Computed values

Al substituting for Ge in alpha-PbO2-type GeO2 (space group Pbcn) (1 in 8) was studied in r2SCAN, where its net spin moment of the cell equals 1 μB and its largest spin moment on one atom equals 0.107 μB.

Within PBEsol, Cd2Zn3S3Se2 (space group R3m) is found to have a lowest optical phonon at the zone centre (negative if imaginary) of 28.41 cm⁻¹.